First-principles data

Formula	Symmetry	Functional	Net moment [μB/atom]
TlF	Pbcm	r2SCAN+rVV10	0.00
SrPtP	P2_13	r²SCAN	0.00
Zr2Ti5N8	P-1	r²SCAN	0.00
HfPtGe	Pnma	r²SCAN	0.00
delafossite CuInO2	R-3m	r²SCAN	0.00
KPd3In2	P6/mmm	r²SCAN	0.00
Hg2Zr3Te8	R-3m	r2SCAN+rVV10	0.00
VRh	Cmmm	r2SCAN+rVV10	0.00